* MeCp-precovered Ru(0001) (1.9 ligands/nm²) with adsorbed NH3, lateral cell area: 1.59 nm²: rev-vdW-DF2 shortest bond from adsorbate N to surface Ru 2.21 Å, longest N-H bond length within the adsorbate 1.03 Å